Computed values

| formula | case | theory | remark | Hf 4f7/2 binding energy shift relative to the substrate peak [eV] | initial-state Hf 4f7/2 chemical shift referenced to the substrate signal [eV] | core-hole screening contribution to the Hf 4f7/2 BE shift relative to the substrate signal [eV] |
|---|---|---|---|---|---|---|
| a-HfO₂ (6.7 F/nm²) | surface Hf atom (bonded to 4 O and 2 F, and to F of the adsorbate; 3.3 Å below the adsorbate-free surface's top heavy atom) beside intact adsorbed MoF6, coverage = 0.84/nm2 | r²SCAN ΔSCF on r²SCAN+rVV10 geometries | its lab check passed, but had no case like this; one small patch, and a learned potential made the glass; the surface is metastable, as it has a lower form; a bond of the surface opens; less sure for a transition metal in a compound | 0.81 | 0.59 | 0.22 |